Computed values

Crystal	Symmetry	System	Theory	Calculated E_g^dir [eV]
Ag₂S₃(100) slab	Fdd2, orthorhombic	15.0 Å film	HISS	2.263